DFT results

With DFT-LDA, we obtain for rhombohedral Ge$_6$SiC (space group R3m, #160) ([0001] axis strained uniaxially by +1%) an electronic density of states near the Fermi level (within about 0.2 eV) of 0.064 states/eV per atom, a strain energy of 1.129 meV per atom and a uniaxial stress σ (positive in tension) of 1.911 GPa. With PBEsol+D3(BJ), we obtain for monoclinic Li$_2$In$_2$TeSe$_3$ (space group C2, #5) a conduction-band effective mass of 0.20 mₑ. Calculations on tetragonal RbKLi$_2$Se$_2$ (space group P4mm, #99) with r²SCAN+rVV10 yield a calculated VBM–CBM gap of 3.04 eV. With GGA-PBEsol, we obtain for monoclinic Ag$_4$SiGeSe$_2$S$_4$ (space group Cm, #8) a formation enthalpy of -0.26 eV/atom.